Computed values

rev-vdW-DF2 predicts that CH₂CH(C)O adsorbed on the Mo (321) facet has a shortest C-Mo distance (adsorbate C, surface Mo) of 2.12 Å, a shortest O-Mo distance (adsorbate O, surface Mo) of 2.05 Å, a longest C–C bond in the adsorbed species of 1.56 Å, a longest carbon-hydrogen bond length in the adsorbate of 1.11 Å and a d_C–O of the adsorbed species of 1.53 Å.